Computed values

- ordered MnSe₀.₅Te₀.₅ in #10: vdW-DF-cx max. atomic spin moment ms 4.098 Bohr magnetons